AlN(10-10), with one OH on each top Al and one H on each top N, gain peak (mostly the antisymmetric C-H stretch of CH3 bonded to N) in the infrared difference spectrum (after less before, reacting groups only, field normal to the surface, 20 cm-1 line width) of the step O-H* + Hf(NMe2)4 → O-Hf(NMe2)3* + HNMe2, 0.9 nm² cell | r2SCAN+rVV10 (remark: noisy force constants; the product may have lower forms) | ω_harm: 3030 cm⁻¹
hydroxylated (101) face of α-cristobalite SiO2 with 4.9 OH nm⁻² present as single silanols, band of the Hf-O stretch of OH bonded to Hf (mixed with the motion of the slab's own bonds; the higher in wavenumber of 2 such; one mode per cell) at the reacting site before the step O-Hf(C5H5)(OH)2* + H2O → O-Hf(OH)3* + CpH (earlier: HfCp(NMe2)3 binds at O-H and loses NMe2 as HNMe2, then H2O replaces the grafted group's NMe2 with OH, releasing HNMe2 (twice)), 1.6 nm² cell | rev-vdW-DF2 (remark: such values missed their lab check in r2SCAN+rVV10; less sure, as it couples to atoms that were held) | ω_harm: 659 cm⁻¹